DFT results

| compound | space group | system | method | remark | ¹⁷⁷Hf isotropic hyperfine parameter a_iso [MHz] | ¹⁷⁷Hf anisotropic hyperfine parameter b (A∥ = a + 2b) [MHz] |
|---|---|---|---|---|---|---|
| monoclinic HfO2 | P21/c | Os on Hf's site, charge -1, spin 1/2, about C1 symmetry, nucleus: Hf with 7 O at 2.05 to 2.23 Å, 3.16 Å from the atom with the most spin | HSE06 | hardly checked against measurements for such a metal; the isotropic part lacks core polarization | 18.6 | 0.43 |